compound  system  functional  remark  work of adhesion (between the lower TaSi2 and the Ru) [J/m²]
the C40 TaSi2(0001) / 4 atomic planes of hcp Ru(0001) / C40 TaSi2(0001) junction  listed from the bottom up, matched at 1:3:1 surface cells, strained by up to 1.3%, close-packed rows parallel  r²SCAN  this method missed its lab check; an idealized interface; a layer is distorted or partly rebuilt; a lower structure may exist  5.16